First-principles data

DFT (r2SCAN) gives InCu4Zr (F-43m) a magnetic moment of 0.0 μB/atom. DFT (r2SCAN) gives Ni3Be2Si4 (Pnnm) a magnetic moment of 0.0 μB/atom.